Computed values

Crystal; Space group; Case; Functional; Remark; Result
gas-phase reaction ZnHCl → ZnH + Cl; -; -; PBE0-D3(BJ); -; "enthalpy of bond dissociation at 298 K 446.9 kJ/mol; reaction entropy ΔSr (298 K, 1 bar) 125 J/(mol K)"
pair of neutral Rh and Pb atoms in vacuum; -; μ < 0 if Pb is δ−, lowest-energy electronic solution found; scalar-relativistic r2SCAN; -; "net electric dipole at a pair distance of 0.9 Å 2.21 D; net electric dipole at a pair distance of 1 Å -0.16 D; net electric dipole at a pair distance of 1.1 Å -0.05 D; net electric dipole at a pair distance of 1.2 Å 0.47 D; net electric dipole at a pair distance of 1.3 Å 0.38 D; net electric dipole at a pair distance of 1.4 Å 0.64 D"
C15 Be₂Cu; -; -; RPBE; not checked against measurements; "ballistic conductance per unit area across the (001) plane 0.570 ×10¹⁵ S/m²; ballistic conductance per unit area across the (110) plane 0.556 ×10¹⁵ S/m²; ballistic conductance per unit area across the (111) plane 0.548 ×10¹⁵ S/m²; ballistic conductance per area, mean over all planes 0.560 ×10¹⁵ S/m²"
InSb; #216; intrinsic stacking fault on (111), 2% in-plane biaxial tension (strain); DFT-r2SCAN; -; "dilatation normal to the fault plane 0.036 Å; electron potential-energy step across the fault, towards the cation face 0.011 eV"
wurtzite ZnO with Li on 16.7% of the cation sites and Y on 16.7% of the cation sites; -; stress-free, one quasi-random Zn32Li8Y8O48 cell, single domain; DFT-HSE06; the same calculation in r2SCAN+rVV10 missed its lab check; "piezo coefficient d33 19.2 pm/V; piezo coefficient d31 -7.9 pm/V; piezo coefficient d15 -8.6 pm/V; clamped-film piezoelectric coefficient d33,f along c 10.57 pm/V"
the gas-phase dissociative ionization e⁻ + NbF5 → NbF4 + F⁺ + 2 e⁻; -; -; PBE0-D3(BJ)//ωB97X-D3(BJ); not checked against measurements; thermochemical threshold at 0 K 22.61 eV
β-N₄Si₃; -; Zr_Si center, charge -1, spin 1/2, about Cs symmetry, nucleus: Zr with 5 N at 2.02 to 2.70 Å, part of the defect and with the most spin; PBEsol on HSE06 geometries; "hardly checked against measurements for such a metal; the orbital term is left out, and may be large; the isotropic part lacks core polarization"; Zr-91 spin-dipolar hyperfine constant A_dip (A∥ = A_iso + 2A_dip) -18.1 MHz
bare NiSi(010), in the setting Pnma, whose b is the shortest axis; -; Cl atom (bonded to Ti) of intact adsorbed TiCl4, coverage 0.89 per nm²; RPBE ΔSCF on r2SCAN+rVV10 geometries; "not checked against measurements; the thin slab distorts; the surface is metastable, as it has a lower form; may be in another magnetic state; at best metastable, as a reacted form is lower"; chemical shift of the chlorine 2p3/2 binding energy relative to chlorine bonded to titanium in TiCl₄ vapour, corrected by adding the work function of the adsorbate-free surface -3.14 eV
substitutional Br at the Co site 2.1 Å below the Al/Co-terminated CoAl(110) surface; -; bromine relaxes away from the ideal site; rev-vdW-DF2; metastable, as a structure with a displaced host atom lies over 1 eV lower; "vertical position of Br above the clean surface's outermost atoms -1.35 Å; Br off-centering distance 0.89 Å; r(Br–nearest Co) 2.36 Å; r(Br–nearest Al) 2.55 Å; Br Bader charge -0.92 e; maximum atomic displacement d_max in the host 0.92 Å"
dissociative electron attachment to gas-phase Li(OH) giving Li⁻ + OH; -; -; CCSD(T)//ωB97X-D3(BJ); not checked against measurements; thermochemical threshold at 0 K 3.81 eV
Si4O5N2 on Si(001); -; "O atom (bonded to 2 Si at 1.63 to 1.65 Å with an angle of 121°; 3.4 Å from the defect's centre; 1.8 Å into the Si from the interface) at a Si dangling bond (backed by three Si, a model of the Pb1 centre) (charge 0; spin moment 1 μB; 1.1 Å into the Si from the interface) in a stack"; DFT-HSE06; one small model of the interface; net charge on O from ground-state IAO population analysis -0.92 e
a Si dangling bond (backed by three C) near the interface of nitrided SiO2 on the polar faces of 4H-SiC; -; 0.7 Å into the 4H-SiC from interface 1, the Si face, (0001), of 4H-SiC against nitrided SiO2, total charge 0, reaction: Si-H → bare Si + H in a nearby bond; DFT-r2SCAN; "one path at one site in one model; the bonds that change differ from those named; the same calculation in HSE06 missed its lab check"; "energy barrier from the initial state to the transition state 4.34 eV; reverse barrier 0.34 eV; reaction energy, ΔE 4.00 eV"